Q: What does MACE-MPA-0 (machine-learned potential) give for Y3N2 (space group R-3m) (remark: doubtful: the cell is unstable against strain in DFT)?
A: The bulk modulus is 79 GPa.

Q: What does SevenNet-0 (machine-learned potential) give for SrCd2F6 (space group C2/m, No. 12)?
A: The bulk modulus is 41 GPa.

Q: What does SevenNet-l3i5 (machine-learned potential) give for Ca2MgAuN (space group P4/mmm, No. 123) (on the lattice of Ca2MgZnN)?
A: The bulk modulus is 58 GPa.

Task: estimate the MACE-MPA-0+D3(BJ) (machine-learned potential) result for SrLaPSe (space group R3m, No. 160).
Answer: bulk modulus 56 GPa

Task: estimate the PBEsol result for Cu2NiSn (space group P4/mmm, No. 123).
Answer: bulk modulus 153 GPa

Task: estimate the MACE-MPA-0 (machine-learned potential) result for BaCu2Si (space group Pmmn, No. 59).
Answer: bulk modulus 51 GPa

Q: What does PET-OMAD-S (machine-learned potential) give for CuAg2VS3Se (space group Cm, No. 8)?
A: The bulk modulus is 31 GPa.

Task: estimate the PET-OMAD-S (machine-learned potential) result for NbV2Ge2Si4 (space group Fmm2, No. 42).
Answer: bulk modulus 160 GPa

Task: estimate the PET-OMat-S (machine-learned potential) result for Ti3ZrBi2P2 (space group P-3m1, No. 164) (P3m1 order with 4% unlike pairs).
Answer: bulk modulus 101 GPa

Task: estimate the r2SCAN result for Hf2Pd3Ag (space group P4mm, No. 99).
Answer: bulk modulus 164 GPa

Task: estimate the PET-OMAD-S (machine-learned potential) result for Pb2Mg2SSe3 (space group P4mm, No. 99).
Answer: bulk modulus 50 GPa

Task: estimate the r2SCAN+D3(BJ) result for AlSbSe (space group P21/m, No. 11).
Answer: bulk modulus 20 GPa

Task: estimate the PBEsol result for LaHg2Cd (space group Fm-3m, No. 225) (on the lattice of LaHg2Tl).
Answer: bulk modulus 51 GPa

Task: estimate the SevenNet-0 (machine-learned potential) result for PtCu3Al6 (space group P3m1, No. 156).
Answer: bulk modulus 117 GPa

Task: estimate the PBEsol result for MgCdSi2As4 (space group I-4).
Answer: bulk modulus 65 GPa

In the lab, CO2 (Pa-3) shows a bulk modulus of 6 GPa (I, high-pressure phase, zero-pressure value).
Task: estimate the r2SCAN+D3(BJ) result for dry ice (carbon dioxide).
Answer: bulk modulus 13 GPa